Computed values

According to LAK on r²SCAN geometries, an O atom (of a hydroxyl; neighbours Zn at 2.08 Å (which has 5 O), Zn at 2.10 Å (4 O), In at 2.35 Å (3 O); H at 0.969 Å; 0.97 Å from the defect) at interstitial H (charge -1; as a hydroxyl; nearest metals Zn at 2.3 Å, Zn at 2.5 Å, Zn at 2.6 Å, In at 2.9 Å and Zn at 2.9 Å) in amorphous In-Ga-Zn oxide (In:Ga:Zn = 1:1:2) (remark: such values missed their lab check; a learned potential made the glass; it may ionize in a larger cell; metals trap two of the electrons, and in HSE06 such forms are almost never as stable as charge +1; includes a lasting rearrangement of the glass) has a C_Q(¹⁷O) of -7.09 MHz and a η (EFG) of 0.40.
At the ωB97M(2)//PBE0-D3(BJ) level, the gas-phase reaction GeCl3(OtBu) → GeCl3(OH) + Me2C=CH2 (remark: not checked against measurements) shows a 298 K reaction enthalpy of 68.3 kJ mol⁻¹.